Simulation summary

Task: estimate the r2SCAN ΔSCF on r2SCAN+rVV10 geometries result for a surface Zn atom (bonded to 3 O, and to Cl of the adsorbate; 1.4 Å below the adsorbate-free surface's top heavy atom) beside reacted Cl2 (split into Cl (on Zn) and Cl (on O and Zn)) on ZnO(0001) (wurtzite, hydroxylated, 5.6 bridging OH/nm²) (0.92 nm⁻² coverage) (remark: its lab check passed, but had no case like this; the slab has an unscreened polarization field; the slab's own field lowers the top's lines by roughly 0.2 eV against the substrate's; its calibration, in a metal, may not carry over; other products may be lower).
Answer: E_B(Zn 2p3/2) (adsorbate-free surface E_vac = 0, calibrated to one experimental line) 1024.50 eV